{"formula": "bare TiN(100) surface", "case": "reaction MoCl5 → MoCl4* + Cl* at a full inhibitor layer of CF3C2H4SH (bound by CF3C2H4SH → C3H4SF3* + ½ H2; 5.6 per nm²), less one molecule per cell,, surface cell area 1.78 nm², p = 10 Pa", "xc": "transition-state theory on optB88-vdW//r2SCAN+rVV10", "remark": "not checked against measurements; a product has no bond to the surface, and might desorb; with estimated vibrations", "log10 of the reverse rate constant in s⁻¹ (400 °C)": -0.6}